First-principles data

We ran GGA-PBE on ordered NbPSe0.5S0.5 [C2] (remark: doubtful: it includes the strain energy of another functional's geometry) and found that its ΔH_mix relative to NbPSe (Immm) and NbPS (Immm) is 14.79 meV/atom.